Calculated properties

| Compound | Symmetry | Case | Functional | Remark | Result |
|---|---|---|---|---|---|
| AgInBr2 | P-3m1, #164 | (0001) plane strained biaxially by +1.5% | optB88-vdW | - | strain-induced change in total energy 1.192 meV atom⁻¹; avg. in-plane stress (+ = tension) 0.449 GPa |
| ordered Hg0.5Zn0.5S0.375Te0.625 | P3m1, #156 | +1.2% [1-100] uniaxial strain | Stillinger-Weber (force field) | - | strain-induced change in total energy 0.606 meV atom⁻¹; σ_uniaxial (tensile > 0) 0.597 GPa |
| LiInBr2I2 | P2/m, #10 | (100) plane strained biaxially by +2% | PBE+D3(BJ) | - | strain-induced change in total energy 3.172 meV atom⁻¹; avg. in-plane stress (+ = tension) 0.859 GPa |
| ordered MoS0.75SeTe0.25 | Pm, #6 | +1% strain along [010], no Poisson relaxation | GFN1-xTB (tight binding) | doubtful: it relaxed to a cell whose proportions differ from the given one's by over 8% | strain-induced change in total energy 0.750 meV atom⁻¹; σ_uniaxial (tensile > 0) 1.266 GPa |
| titania(B) | C2/m, #12 | +1.2% [001] uniaxial strain | GGA-PBE | - | strain-induced change in total energy 0.890 meV atom⁻¹; σ_uniaxial (tensile > 0) 2.086 GPa |
| Sr2SnS4 | Ama2 | -1.2% biaxial strain in the (010) plane | MACE-MPA-0 (machine-learned potential) | - | strain-induced change in total energy 1.900 meV atom⁻¹; avg. in-plane stress (+ = tension) -0.937 GPa |
| ordered Mg0.25Zn0.75O | Cm, #8 | +2% [001] uniaxial strain | GGA-PBE | - | strain-induced change in total energy 1.767 meV atom⁻¹; σ_uniaxial (tensile > 0) 2.420 GPa |
| Hf2Zr3NbN6 | P3m1 | +2.4% shear strain between [1-100] and [0001] | PET-OMat-S (machine-learned potential) | - | strain-induced change in total energy 2.347 meV atom⁻¹; shear stress component 2.678 GPa |
| MgScAlO4 | R3m, #160 | biaxially strained by +1.5% in the (0001) plane, cell otherwise fixed | MACE-MPA-0 (machine-learned potential) | - | strain-induced change in total energy 5.854 meV atom⁻¹; avg. in-plane stress (+ = tension) 5.408 GPa |
| cubic stannic oxide | Pa-3, #205 | (111) plane strained biaxially by -1% | GGA-PBE | - | strain-induced change in total energy 2.895 meV atom⁻¹; avg. in-plane stress (+ = tension) -3.782 GPa |
| Zn2SiGeP4 | Pc | +3.6% biaxial strain in the (010) plane, other dimensions held | r²SCAN | - | strain-induced change in total energy 31.81 meV atom⁻¹; avg. in-plane stress (+ = tension) 6.736 GPa |
| ordered In0.75Ga0.25Se0.75S0.25 | P3m1, #156 | (0001) plane strained biaxially by +2.4% | PBE+D3(BJ) | - | strain-induced change in total energy 7.708 meV atom⁻¹; avg. in-plane stress (+ = tension) 1.748 GPa |
| niobia | P2_1/m, #11 | +2.4% strain along [100], no Poisson relaxation | PET-OMAD-S+D3(BJ) (machine-learned potential) | - | strain-induced change in total energy 3.555 meV atom⁻¹; σ_uniaxial (tensile > 0) 3.823 GPa |
| ordered RuGe0.5Si0.5 | P2_1, #4 | -1.5% [010] uniaxial strain | GGA-PBE | - | strain-induced change in total energy 1.633 meV atom⁻¹; σ_uniaxial (tensile > 0) -2.543 GPa |
| Y3CdAlS7 | P6_3, #173 | (0001) plane strained biaxially by -0.75% | PET-MAD-S 1.6 (machine-learned potential) | - | strain-induced change in total energy 0.749 meV atom⁻¹; avg. in-plane stress (+ = tension) -0.755 GPa |
| Nb3WO8 | Cmmm, #65 | (010) plane strained biaxially by +1% | PET-OMat-S (machine-learned potential) | - | strain-induced change in total energy 3.755 meV atom⁻¹; avg. in-plane stress (+ = tension) 4.523 GPa |
| CuAu-type copper indium disulfide | - | -1% [100] uniaxial strain | GGA-PBEsol | - | strain-induced change in total energy 0.566 meV atom⁻¹; σ_uniaxial (tensile > 0) -0.803 GPa |
| BaAg2SnSe4 | I222, #23 | +1.5% [001] uniaxial strain | MACE-MPA-0+D3(BJ) (machine-learned potential) | - | strain-induced change in total energy 0.584 meV atom⁻¹; σ_uniaxial (tensile > 0) 0.462 GPa |
| MnFeCo3Ni3 | R-3m, #166 | biaxially strained by +1.6% in the (0001) plane, cell otherwise fixed | MEAM (force field) | - | strain-induced change in total energy 8.008 meV atom⁻¹; avg. in-plane stress (+ = tension) 6.837 GPa |
| sulvanite Cu3NbS4 | P-43m | +1% uniaxial strain along [001] | MACE-MPA-0 (machine-learned potential) | - | strain-induced change in total energy 0.555 meV atom⁻¹; σ_uniaxial (tensile > 0) 0.828 GPa |
| galena (PbS) | Fm-3m | +1.5% biaxial strain in the (001) plane, other dimensions held | GGA-PBE | - | strain-induced change in total energy 4.726 meV atom⁻¹; avg. in-plane stress (+ = tension) 1.922 GPa |
| Ba2ZrTe4 | I4/mmm, #139 | (001) plane strained biaxially by -0.8% | PET-OMat-S (machine-learned potential) | - | strain-induced change in total energy 1.031 meV atom⁻¹; avg. in-plane stress (+ = tension) -0.527 GPa |
| TaWSe4 | C2/m, #12 | +2% [001] uniaxial strain | PBE+D3(BJ) | - | strain-induced change in total energy 3.811 meV atom⁻¹; σ_uniaxial (tensile > 0) 3.122 GPa |
| Ge3SSeTe | Cm, #8 | +2.4% strain along [001], no Poisson relaxation | GGA-PBE | - | strain-induced change in total energy 1.915 meV atom⁻¹; σ_uniaxial (tensile > 0) 0.976 GPa |